DFT results

[r2SCAN] Cl on the Ni site at the (110) twin boundary in MnP-type NiSi, one solute per 0.68 nm² of GB, occupying the Ni site that is most compressed (remark: not checked against measurements): impurity segregation energy with respect to a substitutional lattice site in bulk NiSi (negative if bound) = -0.03 eV
[r²SCAN+rVV10] S substituting for Ni at the coincidence interface of Pnma NiSi(010) with two sheets of graphene, substituting on the most open Ni site, one solute atom per 1.13 nm², matched at 4:21 surface cells, rotated by 12.6°, graphene strained by 2.4% and 1% (remark: not checked against measurements; an idealized interface, with no sites tried inside the graphene; the solute relaxes over 1 Å off that site): impurity segregation energy with respect to a substitutional lattice site in bulk NiSi (negative if bound) = -3.62 eV